Simulation summary

In2GaAlP4 (Cm), -3.6% biaxial strain in the (100) plane, other dimensions held
functional: DFT (r2SCAN)
minimum optical phonon frequency ω_min at the Γ point (imaginary modes negative): 56.14 cm⁻¹
⟨ε_∞⟩: 8.696
isotropically averaged refractive index n(λ → ∞): 2.949